crystal & space group & case & theory & result \\
\hline
trigonal LaHfNbO6 & P-31c & +1% equibiaxial strain in (0001), other strain components zero & r²SCAN+D3(BJ)-ATM & ΔE vs. the undeformed cell 3.690 meV per atom; average of the two in-plane principal stresses (tension taken as positive) 4.073 GPa \\
InGaP2 & P3m1 & -2.25% uniaxial strain along [1-100], other dimensions held & PBEsol & ΔE vs. the undeformed cell 5.068 meV per atom; uniaxial stress σ (positive in tension) -2.978 GPa \\